Simulation summary

Formula  Space group  Case  Functional  Remark  Result
amorphous InGaZnO4 of low density (5.53 g/cm³)  -  O atom (neighbours Ga at 1.87 Å (which has 5 O), Zn at 1.92 Å (5 O), Ga at 1.93 Å (5 O)), defect-free, quenched sample 2, 1 eV broadening, energy scale calibrated to ZnO's measured peak  r2SCAN with a full core hole  not checked against measurements; a learned potential made the glass  peak cross-section of the O K-edge absorption (1st of 3 peaks) 1.02 Mb; peak cross-section of the O K-edge absorption (2nd of 3 peaks) 1.05 Mb; peak cross-section of the O K-edge absorption (3rd of 3 peaks) 0.36 Mb
baddeleyite-type HfO₂  -  interstitial Cu, lowest-energy configuration for each charge state  HSE06 hybrid DFT  not checked against measurements  relaxation volume (charge +2, Fermi level at the valence band top) 7.0 Å³; relaxation volume (charge +2, Fermi level at the conduction band bottom) 7.1 Å³
MgOs₃B₄  Cmcm  r²SCAN geometry, a < c < b setting  r2SCAN+SOC  -  mean Fermi velocity 4.04 ×10⁵ m/s
H elimination from adsorbed cyclo[CCCHCHCHCH] to adsorbed cyclo[CCCCHCHCH] plus adsorbed H on the Al-terminated Al₃Ti(110) surface  -  -  r2SCAN+rVV10//rev-vdW-DF2  the same calculation in rev-vdW-DF2 missed its lab check  activation barrier from the adsorbed reactant 1.66 eV